formula & space group & system & theory & remark & result \\
\hline
CuSnO$_{2}$ & P4mm & 2D sheet, 2-layer & vdW-DF2 & doubtful & density of states within about 0.2 eV of the Fermi level 0.307 states/eV per atom \\
NiTeSe & P3m1 & - & r²SCAN+rVV10 & - & density of states within about 0.2 eV of the Fermi level 0.442 states/eV per atom; mean Fermi velocity 5.612 10⁵ m/s \\
PbSnSe$_{3}$ & P3m1 & 2D sheet, 2-layer & rev-vdW-DF2 & - & density of states within about 0.2 eV of the Fermi level 0.291 states/eV per atom \\
Fe$_{3}$Co$_{2}$ & - & thin (0001)-oriented layer, film thickness ~8 Å, {111}-oriented with respect to the parent cubic axes, Pd in place of the outermost Co & DFT (LDA) & - & density of states within about 0.2 eV of the Fermi level 1.133 states/eV per atom; spin polarisation near the Fermi level -70.28 %; largest spin moment on one atom 2.757 μB \\
TaSSe & P6$_{3}$mc & 2D sheet, 3-layer & vdW-DF-C09 & - & density of states within about 0.2 eV of the Fermi level 0.809 states/eV per atom \\
HfNbS$_{4}$ & P2/m & 2D sheet, 2-layer & DFT (LDA) & doubtful & density of states within about 0.2 eV of the Fermi level 0.410 states/eV per atom \\
cobalt monogermanide & Pm-3m & - & DFT-PBEsol & - & density of states within about 0.2 eV of the Fermi level 0.794 states/eV per atom; spin polarisation near the Fermi level -47.49 %; largest spin moment on one atom 0.695 μB \\
L12 NbCo3 & Pm-3m & (111) surface, 8.3 Å film & DFT-PBE & - & density of states within about 0.2 eV of the Fermi level 1.579 states/eV per atom \\
YCu & Pm-3m & (110) surface, 12.1 Å film & DFT-PBEsol & - & density of states within about 0.2 eV of the Fermi level 0.773 states/eV per atom \\
Rh$_{3}$Te$_{4}$(001) surface & C2/m & t$_{film}$ = 11.8 Å & AM05 & - & density of states within about 0.2 eV of the Fermi level 0.731 states/eV per atom \\
nickel & - & thin (10-10)-oriented layer, t ≈ 9 Å, outermost Ni atoms replaced with Cu & DFT-PBE & - & density of states within about 0.2 eV of the Fermi level 1.620 states/eV per atom; spin polarisation near the Fermi level -75.86 %; largest spin moment on one atom 0.646 μB \\
CaNi$_{2}$Si & P6$_{3}$/mmc & - & DFT-PBEsol & - & density of states within about 0.2 eV of the Fermi level 0.557 states/eV per atom \\
neodymium monoxide(001) surface & Fm-3m & t$_{film}$ = 5.0 Å & DFT-PBE & - & density of states within about 0.2 eV of the Fermi level 1.566 states/eV per atom; spin polarisation near the Fermi level 84.31 %; largest spin moment on one atom 3.319 μB \\
TiIn & P4/mmm & - & DFT-PBE & - & density of states within about 0.2 eV of the Fermi level 0.785 states/eV per atom; mean Fermi velocity 3.726 10⁵ m/s \\
NbW$_{2}$S$_{5}$Se & Cm & 2D sheet, 2-layer & DFT (LDA) & - & density of states within about 0.2 eV of the Fermi level 0.406 states/eV per atom \\
Hf$_{6}$C$_{5}$(110) surface & C2/m & t$_{film}$ = 4.7 Å & DFT-PBEsol & - & density of states within about 0.2 eV of the Fermi level 0.703 states/eV per atom \\
TiSbSe$_{2}$Te$_{2}$ & Pm & - & PBE+D3(BJ) & - & density of states within about 0.2 eV of the Fermi level 0.377 states/eV per atom \\
aluminum antimonide(110) surface & Cmcm & t$_{film}$ = 16.7 Å & DFT-PBE & - & density of states within about 0.2 eV of the Fermi level 0.403 states/eV per atom \\
cobalt ditelluride & - & thin (010)-oriented layer, ≈9-Å-thick layer & DFT-PBE & - & density of states within about 0.2 eV of the Fermi level 0.625 states/eV per atom \\
CoNiSi$_{2}$ & Pmm2 & - & DFT-PBE & - & density of states within about 0.2 eV of the Fermi level 0.370 states/eV per atom; mean Fermi velocity 3.928 10⁵ m/s; spin polarisation near the Fermi level -30.12 %; largest spin moment on one atom 0.351 μB \\
RuNiAl$_{2}$ & P4/mmm & - & DFT (LDA) & - & density of states within about 0.2 eV of the Fermi level 0.349 states/eV per atom; mean Fermi velocity 5.369 10⁵ m/s \\
La$_{3}$Sc & - & thin (0001)-oriented layer, t ≈ 8 Å, outermost La atoms replaced with Lu & AM05 & doubtful & density of states within about 0.2 eV of the Fermi level 2.030 states/eV per atom \\
C49 TiSi2 & Cmcm & (001) surface, 5.4 Å film & DFT (LDA) & doubtful & density of states within about 0.2 eV of the Fermi level 0.489 states/eV per atom \\
CoCrSi$_{2}$ & P2$_{1}$ & - & DFT-PBEsol & - & density of states within about 0.2 eV of the Fermi level 0.788 states/eV per atom; spin polarisation near the Fermi level -12.47 %; largest spin moment on one atom 0.408 μB \\